Computed values

We ran r²SCAN on r²SCAN+rVV10 geometries on one Ne atom in a-SiBCN containing 8 at.% H (Si28B24N54C8H10 cell) (at one cell's lowest site, centred 2.57 Å from the nearest atom of the undisturbed glass, closest contact Ne to H 2.58 Å) (remark: not checked against measurements; the glass is a bond-switching model) and found that its solution energy (from the free gas, negative if bound) is -0.06 eV.
When the V_Nb–H complex in NbN (niobium nitride) (space group P-6m2) (H next to 2 Nb and 4 N, including the vacancy's formation, H taken from H2 gas, removed Nb referred to the pure element) is calculated with r²SCAN+rVV10 on rescaled r²SCAN geometries (remark: not checked against measurements), the solution energy (without zero-point energy) is 3.82 eV and the solution energy (with zero-point energy from r2SCAN) is 3.93 eV.
When one H2 molecule in porous OSG low-k dielectric (SiCOH) with Si:CH3 = 3:2 (represented by Si27C18O45H54) (at one cell's lowest site, centred 3.03 Å from the nearest atom of the undisturbed glass, closest contact H to O 2.82 Å) is calculated with rev-vdW-DF2 on r²SCAN+rVV10 geometries (remark: not checked against measurements; the glass is a bond-switching model), the solution energy (from the free gas, negative if bound) is -0.08 eV.
When one CH4 molecule in a-SiO2 (at one cell's lowest site, centred 3.51 Å from the nearest atom of the undisturbed glass, closest contact H to O 2.87 Å) is calculated with rev-vdW-DF2 on r²SCAN+rVV10 geometries (remark: not checked against measurements; a learned potential made the glass), the solution energy (from the free gas, negative if bound) is -0.39 eV.
When one He atom in amorphous Ta2O5 (at one cell's lowest site, centred 2.41 Å from the nearest atom of the undisturbed glass, closest contact He to O 2.46 Å) is calculated with r²SCAN on r²SCAN+rVV10 geometries (remark: not checked against measurements; a learned potential made the glass), the solution energy (from the free gas, negative if bound) is 0.11 eV.
We ran PBEsol on r²SCAN geometries on Ru interstitial in a-LaAlO3 (charge -1, Fermi level at mid-gap, mean over cells' lowest sites) (remark: not checked against measurements; a learned potential made the glass) and found that its solution energy (against bulk Ru) is 4.64 eV and its solution energy (against a free Ru atom) is -3.13 eV.
When one CO2 molecule in organosilicate glass (SiCOH) with one methyl group to three Si (modelled as Si30C10O55H30) (at one cell's lowest site, centred 3 Å from the nearest atom of the undisturbed glass, closest contact O to H 2.72 Å) is calculated with r²SCAN on r²SCAN+rVV10 geometries (remark: not checked against measurements; the glass is a bond-switching model), the solution energy (from the free gas, negative if bound) is -0.17 eV.
When Co_{Ti} in AlTi2C (space group P63/mmc) is calculated with optB86b-vdW on r²SCAN geometries (remark: not checked against measurements), the solution energy (against bulk Co and bulk Ti) is 2.17 eV.